Simulation summary

SrAuAg (space group Pnma), (110) face, 7.9 Å slab
functional: r²SCAN+SOC
electronic DOS in a window of about ±0.2 eV centered on the Fermi energy: 0.404 states/eV per atom

AgCu (space group P4/nmm), (001) face, 14.0 Å slab
functional: r²SCAN
electronic DOS in a window of about ±0.2 eV centered on the Fermi energy: 0.278 states/eV per atom

VNbCSn (space group P-6m2)
functional: GGA-PBEsol
electronic DOS in a window of about ±0.2 eV centered on the Fermi energy: 0.569 states/eV per atom
Voigt–Reuss–Hill shear modulus: 89.52 GPa
Hill Young's modulus E_H: 228.9 GPa
C11: 281.0 GPa
C12: 110.9 GPa
C13: 122.2 GPa

YGa3Al2 (space group P-3m1), (10-10) face, 11.7 Å slab
functional: HSE12
electronic DOS in a window of about ±0.2 eV centered on the Fermi energy: 0.301 states/eV per atom